CoSi2 in Fm-3m, no. 225, Ir-for-Si substitution by PBEsol on r²SCAN geometries (remark: not checked against measurements) => solution energy (against bulk Ir and bulk Si) 1.01 eV
RuSi in Pm-3m, no. 221, Au-for-Si substitution by r²SCAN (remark: not checked against measurements; may not be converged with the cell's size) => solution energy (against bulk Au and bulk Si) 2.73 eV
HfC in Fm-3m, no. 225, Rh-for-C substitution by PBEsol on r²SCAN geometries (remark: not checked against measurements) => solution energy (against bulk Rh and diamond) 4.98 eV
ScAl3 in Pm-3m, no. 221, bromine trapped by the aluminum vacancy, Br adjacent to 4 Sc and 8 Al, including the cost of creating the Al vacancy, relative to gas-phase Br2 and pure aluminum by PBEsol on rescaled r²SCAN geometries (remark: not checked against measurements) => solution energy (without zero-point energy) 1.67 eV, solution energy (with zero-point energy from r2SCAN) 1.68 eV
an extra Mg atom in amorphous TaN, relaxed from the largest voids, mean over sites by r²SCAN (remark: not checked against measurements; a learned potential made the glass; an estimate, as the glass settled further at some sites) => solution energy (against bulk Mg) 0.40 eV
an extra Re atom in amorphous Ni50Ta50, relaxed from the largest voids, mean over sites by PBEsol on r²SCAN geometries (remark: not checked against measurements; a learned potential made the glass) => solution energy (against bulk Re) 0.54 eV, solution energy at the easiest hop's saddle (against bulk Re) 1.98 eV
MoP in P-6m2, no. 187, boron trapped by the molybdenum vacancy, B coordinated by 3 P and 3 Mo, vacancy formation energy included, B from B2H6 releasing H2, removed Mo referenced to elemental Mo by RPBE on rescaled r²SCAN geometries (remark: not checked against measurements) => solution energy (without zero-point energy) 3.83 eV, solution energy (with zero-point energy from r2SCAN) 3.50 eV
Co atom added to borophosphosilicate glass (3 B : 2 P : 14 Si), in charge state +1, E_F = (E_VBM + E_CBM)/2, averaged over the most favourable site per cell by r²SCAN+rVV10 on r²SCAN geometries (remark: not checked against measurements; the glass is a bond-switching model) => solution energy (against bulk Co) 1.65 eV, solution energy (against a free Co atom) -3.25 eV
AlTi2N in P63/mmc, no. 194, Re-for-Al substitution by r²SCAN (remark: not checked against measurements) => solution energy (against bulk Re and bulk Al) 1.03 eV
amorphous SnO2, one H2O molecule, at one cell's lowest site, centred 2.3 Å from the nearest atom of the undisturbed glass, closest contact H to O 1.38 Å by r²SCAN+rVV10 (remark: not checked against measurements; a learned potential made the glass; for the intact gas, which may also react with the glass) => solution energy (from the free gas, negative if bound) -1.30 eV, zero-point correction to the solution energy 0.10 eV
NbSi2 in P6222, Sb on Nb's site, rich limits set by the pure elements or spontaneous vacancies, ignoring other compounds by r²SCAN (remark: not checked against measurements) => solution energy (Nb-rich, Sb from bulk Sb) 6.25 eV, solution energy (Si-rich, Sb from bulk Sb) 4.65 eV
IrAl in Pm-3m, Ta on Ir's site by optB86b-vdW on r²SCAN geometries (remark: not checked against measurements) => solution energy (against bulk Ta and bulk Ir) 2.63 eV